Computed values

strontium orthotitanate (space group #14) by r2SCAN -> electrons per atom (filled shells, Ti 3d) 2.1, band centre from the valence band top (filled shells, Ti 3d) -2.10 eV, electrons per atom (filled shells, O 2p) 5.1, band centre from the valence band top (filled shells, O 2p) -1.44 eV
Ba2Sn3S8 (space group C2/m) by r²SCAN+rVV10 -> elastic constant (C44) 19.3 GPa, elastic constant (C55) 27.4 GPa, elastic constant (C66) -0.3 GPa, elastic constant (C15) 0.1 GPa, elastic constant (C25) 2.7 GPa, elastic constant (C35) -0.1 GPa